Simulation summary

Task: estimate the r2SCAN result for RbCuMnTe2 in I-4m2 (+2.4% uniaxial strain along [001], other dimensions held).
Answer: largest spin moment on one atom 4.320 μB, energy relative to the unstrained cell 1.750 meV/atom and uniaxial stress, positive in tension 0.860 GPa

Task: estimate the r2SCAN-L result for CdMg4S2Se3 in I-4m2.
Answer: formation energy -1.32 eV/atom

Task: estimate the r2SCAN result for Rb2MgCl2Br2 in I4/mmm.
Answer: lowest optical phonon at the zone centre (negative if imaginary) 50.01 cm⁻¹

Q: What does r2SCAN give for Ta3VC4 in Pm-3m?
A: The density of states within about 0.2 eV of the Fermi level is 0.436 states/eV per atom.